[DD-PBE0 on HSE06 geometries] bixbyite In2O3 [Ia-3], Ti on In's site next to Zn on In's site, charge +1, spin 1/2, on the In site with 6 O at a mean 2.19 Å and the In site with 6 O at a mean 2.19 Å, about C1 symmetry, nucleus: In with 6 O at 2.15 to 2.19 Å, 2.16 Å from the atom with the most spin (remark: a lower, rearranged state exists): NQCC of ¹¹⁵In = -97.0 MHz, Voronoi atomic spin population ρ = -0.009 electrons
[PBEsol on HSE06 geometries] ZnGaInO4 [P2/m], lithium-aluminum pair (Li_Zn–Al_Zn), Ga and Zn ordered in rows, charge +1, spin 1/2, about C1 symmetry, nucleus: In with 6 O at 2.15 to 2.26 Å, 3.12 Å from the atom with the most spin: NQCC of ¹¹⁵In = 200 MHz, Voronoi atomic spin population ρ = -0.002 electrons